{"formula": "YSb3", "sg": "Pm-3m, no. 221", "xc": "r2SCAN", "solar absorptivity of a planar surface [%]": 24, "plasmonic quality factor −ε1/ε2 at 633 nm": 0.82, "reflectivity R(λ = 633 nm) [%]": 77, "visible light transmittance of a film 10 nm thick [%]": 16}
{"formula": "Pb2SnIF5", "sg": "Cm, no. 8", "xc": "r2SCAN, of the electrons alone, at long wavelengths", "optical birefringence": 0.175, "optical refractive index": 2.108}
{"formula": "Sr2Cu2Cl", "sg": "P-6m2, no. 187", "xc": "r2SCAN", "crystal density [g cm⁻³]": 4.32, "formation energy with respect to competing phases [meV atom⁻¹]": 21, "crystal binding energy relative to isolated atoms [eV/atom]": 3.42, "density of states at the Fermi energy [per eV per atom]": 0.43}
{"formula": "VTe4I", "sg": "P-1, no. 2", "xc": "r2SCAN+D4", "formation energy per atom [eV/atom]": -0.25}
{"formula": "KAlWO5", "sg": "Cc, no. 9", "xc": "r2SCAN", "volume per atom [A^3/atom]": 13.3}
{"formula": "BaYb2SiO5", "sg": "I4/mcm", "xc": "r2SCAN", "formation energy per atom [eV/atom]": -3.15}
{"formula": "Ti3Ir2B2", "sg": "Cmmm, no. 65", "xc": "r2SCAN", "formation energy per atom [eV/atom]": -1.01}
{"formula": "YPd2Al", "sg": "Fm-3m", "case": "wavelength: 633, thickness: 10", "xc": "PBEsol, for the best-conducting or the mean polarisation", "lowest plasmon energy (best-conducting or mean polarization) [eV]": 13.40}
{"formula": "yttrium oxybromide", "sg": "P4/nmm, no. 129", "xc": "r2SCAN+rVV10", "remark": "without LO-TO splitting", "highest optical phonon frequency at Γ [1/cm]": 546}
{"formula": "SrRh2Ge2", "sg": "I4/mmm, no. 139", "xc": "r2SCAN", "formation energy per atom [eV/atom]": -0.85}
{"formula": "K3CuSi4", "sg": "Ama2, no. 40", "xc": "r2SCAN", "formation energy per atom [eV/atom]": -0.09}
{"formula": "Ba2ScHO3", "sg": "P4/nmm, no. 129", "xc": "r2SCAN+rVV10", "net magnetization [Bohr magnetons per atom]": 0.00}
{"formula": "SnPBr", "sg": "P3m1, no. 156", "xc": "HSE06", "calculated smallest direct gap [eV]": 2.29}
{"formula": "TiFeSn", "sg": "F-43m, no. 216", "xc": "r2SCAN", "formation energy per atom [eV/atom]": -0.11}
{"formula": "RhPtPbSb", "sg": "P3m1", "xc": "PBEsol", "ω_log [meV]": 9.1, "London magnetic penetration depth of the defect-free crystal [nm]": 38, "ξ_clean [nm]": 580, "superconducting gap variation over the Fermi surface [%]": 73, "twice the first moment of the Eliashberg function α²F(ω) [meV²]": 82}
{"formula": "Ag3Sn", "sg": "I4/mmm, no. 139", "xc": "r2SCAN", "formation energy per atom [eV/atom]": 0.04, "observed": "Ag3Sn (ε, Pmmn): formation enthalpy -16.7 kJ/mol (298 K, nominal composition Ag0.744Sn0.256, tin solution calorimetry)"}
{"formula": "LiGe2As3", "sg": "Cc, no. 9", "xc": "HSE06", "formation energy per atom [eV/atom]": -0.19}
{"formula": "Sr3GeS4", "sg": "Cm", "xc": "r2SCAN+rVV10", "hole effective mass in the heaviest direction [m_e]": 3.23, "separation ΔE between the top valence band and the next lower band at the hole band edge [eV]": 1.54, "minimum interband spacing to the next-higher band over near-edge electron states [eV]": 0.44, "minimum splitting between the top two valence bands near the VBM [eV]": 1.36}
{"formula": "AgAlI4", "sg": "I-4, no. 82", "xc": "r2SCAN, of the electrons alone, at long wavelengths", "optical birefringence": 0.028, "optical refractive index": 1.991}
{"formula": "LaHgI5", "sg": "C2/m, no. 12", "xc": "HSE06+D3", "volume per atom [A^3/atom]": 36.2}
{"formula": "LiNbO3-type zinc metatitanate", "sg": "R3c, no. 161", "xc": "the Bethe-Salpeter equation (on r2SCAN's bands)", "first bright exciton's total oscillator strength [per nm³]": 1.32, "singlet–triplet exchange splitting of the lowest exciton [meV]": 99.6, "lowest singlet exciton binding energy from the Bethe–Salpeter equation [eV]": 0.596, "energy of the first bright exciton relative to the lowest singlet exciton [meV]": 101}
{"formula": "Cu4SnP10", "sg": "R3m, no. 160", "case": "temperature: 300", "xc": "Boltzmann equation in PET-MAD, on a structure that the potential relaxed and DFT didn't", "mean LTC at 300 K (phonon Boltzmann equation, machine-learned force field) [W/(m·K)]": 2.42, "largest principal value of the lattice thermal conductivity tensor at 300 K (machine learning interatomic potential, phonon BTE) [W/(m·K)]": 2.59, "lattice contribution to the thermal conductivity at 300 K, minimized over direction (Boltzmann equation, ML interatomic potential) [W/(m·K)]": 2.33, "max/min LTC anisotropy at 300 K (MLIP-BTE)": 1.11, "isotopically pure mean κL at 300 K (MLIP, BTE) [W/(m·K)]": 2.46, "mode-averaged relative phonon linewidth ⟨Γ/ω⟩ (MLFF + BTE, 300 K) [%]": 2.1}
{"formula": "Na2TlBiSe4", "sg": "R-3m", "xc": "r2SCAN", "formation energy per atom [eV/atom]": -0.76}
{"formula": "tin monophosphide", "sg": "I4mm, no. 107", "xc": "r2SCAN", "volume per atom [A^3/atom]": 22.4}
{"formula": "LiInP2Se6", "sg": "P-31c, no. 163", "xc": "r2SCAN+rVV10 with independent particles and HSE06's gap, at long wavelengths", "Δn(ω→0) in the IPA": 0.341, "static refractive index in the independent-particle approximation": 2.70}
{"formula": "HfNbS6", "sg": "Pm, no. 6", "xc": "r2SCAN+D4", "formation energy per atom [eV/atom]": -1.16}
{"formula": "ScCuSn", "sg": "P6_3mc, no. 186", "case": "compare: structure", "xc": "RPBE", "RPBE band gap [eV]": 0.00}
{"formula": "copper(I) cyanide", "sg": "R3m, no. 160", "xc": "r2SCAN+D4", "volume per atom [A^3/atom]": 15.2}
{"formula": "zincblende indium arsenide", "sg": "F-43m, no. 216", "xc": "r2SCAN+rVV10", "net magnetization [Bohr magnetons per atom]": 0.00}
{"formula": "NaSrHg2", "sg": "P4/nmm, no. 129", "xc": "r2SCAN", "net magnetization [Bohr magnetons per atom]": 0.00}
{"formula": "rocksalt thallium(I) chloride", "sg": "Fm-3m, no. 225", "case": "carriers: electrons", "xc": "a model fitted to full electron-phonon transport (PBEsol, on bands fitted to HSE06's, with spin-orbit coupling)", "maximum n-type power factor (direction-averaged, from a model fitted to full matrix elements) [μW/(cm K²)]": 5.6}
{"formula": "LiTeF5", "sg": "C2, no. 5", "case": "gap: HSE06, wavelength: 532, thickness: 500", "xc": "r2SCAN with independent particles and HSE06's gap, where absorption reaches 1 per μm", "photon energy at which the absorption coefficient reaches 1 μm⁻¹ [eV]": 6.85}